Computed values

formula  symmetry  case  theory  remark  result
LiNbO3-type ZnGeO3  -  -  TM  -  theoretical largest Eg near the Fermi energy 1.959 eV; theoretical HOMO-LUMO energy gap ΔEHL 1.959 eV
MgZn5SSe5  Cm  neutral Se vacancy (site 3 of 5), 36-atom cell  r²SCAN0  doubtful: the k-mesh, or the interpolation on it, may be too coarse  theoretical largest Eg near the Fermi energy 3.289 eV; theoretical HOMO-LUMO energy gap ΔEHL 3.289 eV
PbRa2TeO6  Fm-3m  In_{Pb}, 1 in every 4 substituted  r²SCAN  -  theoretical largest Eg near the Fermi energy 1.372 eV; theoretical HOMO-LUMO energy gap ΔEHL 0.000 eV
Ge9Si5  Imm2  P_{Ge} (site 1 of 9), 1 in every 18 substituted  BLYP  -  theoretical largest Eg near the Fermi energy 0.316 eV; theoretical HOMO-LUMO energy gap ΔEHL 0.000 eV
Ga2Mg3Si3N8  P-4  Mg_{Ga}⁰ (site 2 of 2), 32-atom host supercell  B3PW91  -  theoretical largest Eg near the Fermi energy 3.874 eV; theoretical HOMO-LUMO energy gap ΔEHL 0.000 eV; total spin magnetic moment of the cell 1 Bohr magnetons; largest atomic spin magnetic moment 0.156 Bohr magnetons
SnPbRb2F6  R3  -  DD-PBE0  -  theoretical largest Eg near the Fermi energy 6.388 eV; theoretical HOMO-LUMO energy gap ΔEHL 6.388 eV
Ga6InP7  R3  P_{Ga}⁰ (site 1 of 2), 28-atom host supercell  SOGGA  -  theoretical largest Eg near the Fermi energy 0.647 eV; theoretical HOMO-LUMO energy gap ΔEHL 0.307 eV
Cd4S3Se  Pm  Cd_{i}⁰, 32-atom host supercell  HISS+SOC  -  theoretical largest Eg near the Fermi energy 1.338 eV; theoretical HOMO-LUMO energy gap ΔEHL 1.062 eV